DFT results

[transition-state theory on HSE06-D3(BJ)//r2SCAN+rVV10] amorphous Si₃N₄ with 4.3 NH₂ and 4.3 NH per 100 Å² of surface, reaction N-H* + Ru(tmm)(CO)3 → N-Ru(CO)3(tmm·H)* (Ru(tmm)(CO)3 = tricarbonyl(trimethylenemethane)ruthenium) at a full inhibitor layer of butanal (bound by butanal → C4H8O*; 0.9 per nm²), 1.16 nm² periodic slab, gas held at 10 Pa (remark: not checked against measurements; from a constrained structure, not a true saddle; its edge-sharing tetrahedra may be unusually reactive; one patch of a glass that a learned potential made; the slab has a lower form; the true top may be higher; with estimated vibrations): Arrhenius activation energy of the reaction from the adsorbed state (250 °C) = 0.98 eV, log10 of the rate constant of the reaction from the adsorbed state in s⁻¹ (250 °C) = 3.7, log10 of the reverse rate constant in s⁻¹ (250 °C) = 7.2, log10 of the forward rate per site in s⁻¹, ignoring the reverse reaction (250 °C) = -2.9
[CCSD(T)//PBE0-D3(BJ)] gas-phase reaction Al(C2H5)2Cp → AlH(C2H5)Cp + C2H4 (remark: the same calculation in ωB97M-V missed its lab check on main-group barriers): activation enthalpy at 298 K (one step) = 161.6 kJ/mol
[DFT (r2SCAN)] amorphous InGaZnO₄, O atom (bonded to 2 In and 1 Ga; 1.77 Å from the defect) at an O vacancy holding one H (charge -1; as H on metal; the missing O was bonded to 3 In; nearest metals In at 1.9 Å, In at 2.0 Å, In at 2.2 Å, Zn at 3.0 Å and In at 3.1 Å) (remark: not checked against measurements; a learned potential made the glass; it may ionize in a larger cell; metals trap two of the electrons, and in HSE06 such forms are almost never as stable as charge +1; without the cell's charged background, about 0.2 eV higher per unit of positive charge; with the core hole its sign may differ): initial-state O 1s binding-energy shift (relative to its element's mean in the defect-free film) = -0.07 eV, initial-state O 1s binding-energy shift (relative to the same atom without the defect) = 0.13 eV
[harmonic transition-state theory on rev-vdW-DF2] loss of one Cl atom from adsorbed Ta(CH₃)Cl₂ to the surface, forming Ta(CH₃)Cl* and Cl*, on Al-terminated Al₃Ta(110) (remark: this method missed its lab check on barriers): log10 of the forward rate constant in s⁻¹ (200 °C) = 8.0, log10 of the forward rate constant in s⁻¹ (300 °C) = 8.9, log10 of the forward rate constant in s⁻¹ (400 °C) = 9.6, log10 of the backward rate constant in s⁻¹ (300 °C, per site at unit coverages) = 9.7